formula	case	theory	remark	reaction energy (final less initial state) [eV]
Si dangling bond with two Si and one O back bonds near the Si(001)/SiO2 interface	1.2 Å into the Si from interface 1, total charge 0, reaction: Si• + HCl → Si-Cl + H	r2SCAN+rVV10	one path at one site in one model; the released atom ends up bonded, not free; an end point may not be fully relaxed; the path dips below its start; the path dips below its end; not checked against measurements	-0.94